DFT results

formula & space group & theory & density of states N(E) averaged over approximately E$_{F}$ ± 0.2 eV [states/eV per atom] \\
\hline
tetragonal Nb$_{2}$Ta$_{5}$ & I4/mmm & r²SCAN & 1.324 \\